{"compound": "SiH2I2 adsorbed on Si-terminated tetragonal WSi2(112) precovered with 18.5 W per nm²", "system": "1.24 nm² cell", "method": "rev-vdW-DF2", "remark": "an adsorbed state may be short-lived; it may split as it lands; the layer is metastable", "shortest I–W bond length between adsorbate and surface [Å]": 2.73, "longest I-Si bond length in the adsorbate [Å]": 2.63, "longest Si-H bond length in the adsorbate [Å]": 1.51}
{"compound": "gaseous NbCl5(thf)", "system": "name: pentachloro(tetrahydrofuran)niobium", "method": "r²SCAN-D4//ωB97X-D3(BJ)", "remark": "not checked against measurements", "IP_vert [eV]": 9.60, "IP_ad [eV]": 9.20, "VEA [eV]": 2.18, "adiabatic electron affinity EA_ad [eV]": 2.59, "anion vertical detachment energy [eV]": 2.70}
{"compound": "tantalum mononitride (TaN)", "space_group": "P-6m2, hexagonal", "system": "vacancy-assisted Ir migration, substitutional on the N site, paired with V_N", "method": "optB86b-vdW on r²SCAN geometries", "remark": "the same calculation in r2SCAN missed its lab check", "Q at fixed vacancy concentration [eV]": 2.48}
{"compound": "bare Ta(110)", "system": "surface Ta atom (bonded to 10 Ta, and to O of the adsorbate; 0.1 Å above the adsorbate-free surface's top heavy atom) beside reacted AlMe2(OiPr) (split into C5H12AlO (on Ta) and H (on Ta)), coverage 0.81 per nm²", "method": "RPBE ΔSCF on r²SCAN+rVV10 geometries", "remark": "its lab check passed, but had no case like this; other products may be lower", "Ta 4f7/2 core-level binding energy (CLBE, Fermi-level reference, aligned to one measured peak) [eV]": 22.08, "tantalum 4f7/2 core-electron binding energy shift (ΔCEBE) from the same level in the substrate [eV]": 0.52}
{"compound": "non-crystalline Ru48Al12C40", "system": "generated by melt quenching", "method": "DFT-PBEsol", "remark": "some light atoms bonded to each other; a learned potential made the glass", "minimum Al–Al pair distance r_min [Å]": 2.58, "separation of the closest Al–C pair [Å]": 2.02, "separation of the closest Al–Ru pair [Å]": 2.38, "minimum C–C pair distance r_min [Å]": 1.39, "separation of the closest C–Ru pair [Å]": 1.88, "minimum Ru–Ru pair distance r_min [Å]": 2.45}
{"compound": "Ir(111) surface with a 1/4 ML (2×2) oxygen overlayer in fcc hollow sites", "system": "C atom (bonded to 3 H and C; C-C 1.53 Å) of intact adsorbed tBuNH2, areal coverage of 0.98 per square nanometer", "method": "r²SCAN+rVV10", "bonded C–H distance [Å]": 1.09, "z coordinate relative to the highest non-hydrogen atom of the slab without adsorbate [Å]": 3.4}
{"compound": "Si0.5Ge0.5(100) with Si–OH and Ge–H on every dimer, alternating sides along the dimer row", "system": "surface O atom (bonded to H, and to Al of the adsorbate; accepting an H bond from O; 0.6 Å above the adsorbate-free surface's top heavy atom) beside reacted AlMe3 (split into C2H7AlO (with OH from the slab, with no bond to the surface) and CH3 (on Si)), areal coverage of 0.82 per square nanometer", "method": "r²SCAN+rVV10", "remark": "one random arrangement of the alloy; other products may be lower", "bonded O–H distance [Å]": 0.96, "O–Al(ads) bond length [Å]": 1.74, "H···A hydrogen-bond length (accepted from O) [Å]": 1.62}
{"compound": "intermediate of the gas-phase ligand exchange Co(Me-amd)2 + SiH2Cl2 → Co(Me-amd)Cl + SiH2ClN(C(CH3)(NCH3))(CH3)", "system": "quartet, with both the old and the new bonds; Me-amd: N,N'-dimethylacetamidinate", "method": "ωB97M-V//ωB97X-D3(BJ)", "remark": "not checked against measurements", "ΔH(298 K) relative to separated reactants [kJ/mol]": -43.5}
{"compound": "oxygen-deficient tetragonal ZrO2 (P42/nmc), 1.56% of O sites vacant with no charge compensation", "system": "clamping: polar-phase (001) plane at +2% biaxial strain, orientation: lowest in energy for this phase, cell: Zr32O63", "method": "DFT (LDA)", "remark": "the same calculation in r2SCAN+rVV10 missed its lab check; the tetragonal cell is distorted, and is tetragonal only on average", "total energy relative to the ferroelectric orthorhombic (Pca2_1) film [meV per formula unit]": -17.0}
{"compound": "the reaction AlH(CH3)2* → Al(CH3)2* + H* on Al/Ni-terminated NiAl(110) precovered with 2.4 dmap per nm²", "system": "1.64 nm² cell, dmap: 1-dimethylamino-2-propoxide", "method": "harmonic transition-state theory on RPBE//rev-vdW-DF2", "remark": "the layer has a lower arrangement that the search missed; any barrier to entering the layer is left out; only an estimate, as no saddle converged", "common logarithm of the reaction probability per surface collision from the gas phase at 300 °C, layer blocking not included": -3.5}
{"compound": "amorphous SiO2 surface with 4.1 OH groups per nm²", "system": "band of the torsion of OH bonded to Hf (one mode per cell) at the reacting site before the step O-H* + O-Hf(OH)3* → (O)2Hf(OH)2* + H2O (earlier: HfCl4 binds at O-H and loses Cl as HCl, then H2O replaces the grafted group's Cl with OH, releasing HCl (three times)), lateral cell size 1.5 nm²", "method": "DFT-PBEsol", "remark": "not checked against measurements; one small patch, and a learned potential made the glass; less sure, as it couples to atoms that were held; rough, from few k-points", "total in-plane IR intensity per cell (both components added) [km/mol]": 140}
{"compound": "wurtzite AlN", "space_group": "P63mc", "system": "Hf on Al's site next to S on N's site, in its lowest form at each charge", "method": "DD-r²SCAN", "remark": "not checked against measurements", "lowest eigenvalue of the elastic dipole tensor in charge state +1, with the Fermi level at the VBM (positive for lattice expansion) [eV]": 26.1, "intermediate principal value of the force dipole tensor (elastic dipole, positive for dilation of the crystal) in the +1 charge state, EF at the valence band top [eV]": 29.0, "highest principal component of the elastic dipole tensor, P_max (charge state +1, Fermi level at the valence band maximum, positive for expansion of the host) [eV]": 29.8}
{"compound": "monoclinic HfO2", "space_group": "P21/c", "system": "Sc on Hf's site next to interstitial Cu, charge -2, atom: O with 1 Cu at 2.00 Å, 2 Hf at 2.11 to 2.12 Å, 1 Sc at 2.12 Å and 1 O at 2.55 Å, 2.0 Å from the defect", "method": "HSE06 ΔSCF on r²SCAN geometries", "remark": "such values missed their lab check", "O 1s XPS chemical shift vs. the equivalent site in the defect-free crystal [eV]": -0.86, "O 1s core-level binding energy shift relative to the average over O sites in the perfect crystal [eV]": -1.12}
{"compound": "amorphous In-Ga oxide (In:Ga = 1:5)", "system": "O atom (bonded to 1 In and 2 Ga; 3.97 Å from the defect) at interstitial H (charge +1; as a hydroxyl; nearest metals Ga at 2.4 Å, Ga at 2.5 Å, In at 2.5 Å, Ga at 2.7 Å and Ga at 3.3 Å)", "method": "DFT-r2SCAN", "remark": "not checked against measurements; a learned potential made the glass; without the cell's charged background, about 0.2 eV higher per unit of positive charge; with the core hole its sign may differ", "initial-state O 1s core-level binding energy shift relative to the O average in the defect-free film [eV]": 0.41, "initial-state chemical shift of the O 1s XPS binding energy from the same atom's defect-free value [eV]": 0.12}
{"compound": "OH⁻-mediated Ta–O bond scission in the Ta2O5 model cluster TaO(OH)2-OTaO(OH)2 in water", "system": "1 extra explicit H2O, 1 M etchant, hydrolysis", "method": "ωB97M-V/C-PCM//B3LYP-D4", "remark": "this method missed its lab check; the metal has fewer neighbors than in many solids, so may react far more easily than its film; the metal may hold too few waters; with so few waters the barrier may be far off; ωB97M-V's barriers on metals are below measured ones; forms with a further bridge, which can be much lower, were left out", "free energy of activation ΔG_act (25 °C, max. rise from reactants or any prior minimum) [kJ/mol]": 67.8, "log10 k (Eyring, per bond, k in s⁻¹, 25 °C, 1 M etchant)": 0.9}
{"compound": "Zn/Ta-substituted SrZrO3 in the perovskite structure (1 Zr-site Zn and 2 Zr-site Ta per 8 f.u.)", "system": "lowest-energy configuration found, zero stress, space group P-1, pseudocubic axes with a ≤ b ≤ c", "method": "DFT-PBEsol", "remark": "the same calculation in PBEsol on the r2SCAN+rVV10 structure missed its lab check", "optical relative permittivity parallel to a": 4.71, "ε∞ along b": 4.69, "ε^∞_cc": 4.70}
{"compound": "protonolysis channel of the gas-phase InF3 + (CH3)2NNH2 reaction leading to In(CH3N(CH3)NH)F2 + HF", "method": "collision-limit rate theory on PW6B95-D3(BJ)//ωB97X-D3(BJ)", "remark": "the same calculation in ωB97M-V missed its lab check on rates; no saddle was found, and the real rate may be far lower; the pair may be trapped as a complex", "log10 of an upper bound on the high-pressure-limit rate coefficient in cm³ molecule⁻¹ s⁻¹ at 100 °C": -11.2, "log10 of an upper bound on the high-pressure-limit rate coefficient in cm³ molecule⁻¹ s⁻¹ at 200 °C": -11.0, "log10 of an upper bound on the high-pressure-limit rate coefficient in cm³ molecule⁻¹ s⁻¹ at 300 °C": -10.9, "log10 of an upper bound on the high-pressure-limit rate coefficient in cm³ molecule⁻¹ s⁻¹ at 400 °C": -10.9}
{"compound": "In-Ga-O in the amorphous phase (In:Ga at. ratio 1:1)", "system": "O atom (bonded to 3 In and 1 Ga; 3.73 Å from the defect) at interstitial H (charge -1; as a hydroxyl; nearest metals Ga at 2.4 Å, Ga at 2.6 Å, Ga at 2.6 Å, In at 2.7 Å and In at 3.4 Å)", "method": "HSE06 on r²SCAN geometries", "remark": "such values missed their lab check; a learned potential made the glass; metals trap two of the electrons, and in HSE06 such forms are almost never as stable as charge +1", "¹⁷O C_Q [MHz]": -2.21}
{"compound": "the reaction Cu(hfac)2(g) + SiH4(g) → Cu(s) + SiH3OC(CF3)(CHC(CF3)(O))(g) + Hhfac(g)", "system": "Hhfac: hexafluoroacetylacetone (enol), hfac: hexafluoroacetylacetonate", "method": "r²SCAN+rVV10//rev-vdW-DF2", "remark": "this method missed its lab check, putting depositions too far uphill", "ZPE-uncorrected reaction energy (electronic energies only) [eV]": -1.05, "free energy of reaction, ΔGr, at 200 °C and a partial pressure of 1 bar for each gas [eV]": -1.19, "free energy of reaction, ΔGr, at 300 °C and a partial pressure of 1 bar for each gas [eV]": -1.24, "free energy of reaction, ΔGr, at 400 °C and a partial pressure of 1 bar for each gas [eV]": -1.29}
{"compound": "Li/V co-doped zinc-blende AlN (12.5% Li and 12.5% V, as fractions of cation sites)", "system": "cell and ions relaxed to zero stress, single Al36Li6V6N48 SQS cell", "method": "r²SCAN+rVV10", "remark": "not checked against measurements", "cell parameter a [Å]": 4.393}
{"compound": "clean Si(001)-(2×1) surface", "system": "band of the Sn-H stretch of SnH bonded to three Si (one mode per cell) at the reacting site after the step AsH3(g) → AsH2* + H* (at the two atoms of one dimer (bare Si and bare Sn)), lateral cell size 2.4 nm²", "method": "DFT-PBEsol", "remark": "not checked against measurements; the product may have lower forms; rough, from few k-points", "total in-plane IR intensity per cell (both components added) [km/mol]": 85}
{"compound": "β-gallia", "system": "Ca_Ga-N_O, charge +3, spin 1/2, on the O site with 3 Ga at a mean 1.91 Å and the Ga site with 6 O at a mean 2.00 Å, about C1 symmetry, nucleus: Ga with 3 O at 1.78 to 1.79 Å and 1 N at 2.24 Å, 2.24 Å from the atom with the most spin", "method": "r²SCAN on HSE06 geometries", "CQ(⁶⁹Ga) [MHz]": 79.2, "Voronoi spin population of the atom [electrons]": 0.002}
{"compound": "Ga-Zn-O in the amorphous phase (Ga:Zn at. ratio 1:1)", "system": "O atom (bonded to 1 Ga and 2 Zn; 3.25 Å from the defect) at interstitial H (charge -1; as a hydroxyl; nearest metals Zn at 2.2 Å, Zn at 2.3 Å, Zn at 2.4 Å, Zn at 2.5 Å and Zn at 2.8 Å)", "method": "HSE06 on r²SCAN geometries", "remark": "such values missed their lab check; a learned potential made the glass; metals trap two of the electrons; includes a lasting rearrangement of the glass", "¹⁷O C_Q [MHz]": 4.06}
{"compound": "atomic H adsorbed on Mo(110) precovered with 2.3 (EtCp) per nm²", "system": "1.75 nm² cell", "method": "r²SCAN+rVV10//rev-vdW-DF2", "remark": "the same calculation in rev-vdW-DF2 missed its lab check on clean surfaces; the clean surface's cell may differ in width", "change in adsorption energy relative to the clean surface (positive = weaker binding) [eV]": -0.06}